Simulation summary

tetragonal Y2IrSi2 in P4/mbm | r²SCAN | atomic volume: 18.9 Å³/atom
rhombohedral Lu6CoO12 in R-3 | SevenNet-l3i5 (machine-learned potential) (remark: without LO-TO splitting) | ω_max(Γ): 577 cm-1
HfSSe in P21/m | rVV10 | theoretical bandgap energy: 0.68 eV
monoclinic Y3Zn2CdIn6 in C2/m, +2% strain along [010], no Poisson relaxation | r²SCAN (remark: without LO-TO splitting) | ω_max(Γ): 183 cm-1
monoclinic Hg2Te2Se3S in Cm, (001) plane strained biaxially by -1.5% | HSE06+D3(BJ) (remark: without LO-TO splitting) | ω_max(Γ): 316 cm-1
tetragonal RbKTe in P4/nmm | PET-OMat-S (machine-learned potential) | VRH shear modulus G: 5.95 GPa | VRH Young's modulus: 15.28 GPa | elastic stiffness constant C11: 20.16 GPa | elastic stiffness constant C12: 4.37 GPa | elastic stiffness constant C13: 8.82 GPa | elastic stiffness constant C33: 24.48 GPa
AgNiIn3 in P3m1 | LDA | formation energy from the elements: -0.11 eV/atom
ScSbSe in P4/nmm, +1.5% uniaxial strain along [001] | MACE-MPA-0 (machine-learned potential) | E_strained − E_unstrained: 1.666 meV per atom | σ_uniaxial (tensile > 0): 1.436 GPa
tetragonal Sc2RhNi in P4/mmm | MS-PBEl | DOS within ~0.2 eV of E_F: 0.500 states/eV per atom | mean Fermi speed: 5.078 10⁵ m/s
HgIn4Sb4S in R3m, +2% uniaxial strain along [1-100] | r²SCAN | atomic volume: 33.9 Å³/atom
cubic FeNi3S4 in P-43m | BEEF-vdW | theoretical bandgap energy: 0.00 eV
Pd5Zn2Cu in I4/mmm | BEEF-vdW | atomic volume: 15.0 Å³/atom
Fe2Pt in Cmmm, on the lattice of Fe2Co | GGA-PBEsol | minimum optical phonon frequency ω_min at the Γ point (imaginary modes negative): -63.70 cm-1
Zr2IClBr4 in Pm | r2SCAN+D3(BJ) | formation energy from the elements: -1.78 eV/atom
orthorhombic In2Ga2N3Sb in Amm2 | r²SCAN | formation energy from the elements: 0.08 eV/atom
tetragonal MgSc2Sn in P4/mmm | OFR2 | formation energy from the elements: -0.44 eV/atom
monoclinic Na2Ni2PdSe4 in C2/m | GGA-PBEsol | bulk modulus B: 30 GPa
tetragonal YSc2Rh3 in P4/mmm | r²SCAN | resistivity ρ at 300 K: 5.1 μΩ·cm
tetragonal Au3Cu in I4/mmm, (100) plane strained biaxially by +2.4% | HSE06 | theoretical bandgap energy: 0.00 eV; vs experiment: unstrained Au3Cu (ordered L1_2, Pm-3m): band gap = 0 eV (metallic, no gap)
trigonal Na3HCl2 in P-3m1 | GAM | static ε_r: 11.6
rhombohedral In3Al2N3P2 in R3m, in the Ga3Al2N3P2 lattice | HISS | theoretical bandgap energy: 0.00 eV
tetragonal SrZrCo2 in P4/mmm, in the CaZrCo2 lattice | PBEsol+SOC | net spin moment: 0.12 μ_B/atom
monoclinic MgYNi2Ga2 in C2/m | r²SCAN | DOS within ~0.4 eV of E_F: 0.585 states/eV per atom | highest Gamma-point phonon wavenumber of the calculated cell: 308.8 cm-1
orthorhombic LaBr2I in Cmcm | HISS (remark: doubtful: it relaxed to a cell whose proportions differ from the given one's by over 8%) | direction-averaged hole mass m_h (harmonic mean): 0.937 m_e | VRH shear modulus G: 6.71 GPa | VRH Young's modulus: 16.55 GPa | Poisson's ratio ν_H in the Hill approximation: 0.234 | aggregate compressional wave velocity V_P: 1.991 km s⁻¹ | polycrystalline shear wave velocity: 1.173 km s⁻¹